Computed values

Ni3GaTe2, tin at the gallium position in a sheet, doped with 11.1% tin by r2SCAN+SOC -> workfunction 4.33 eV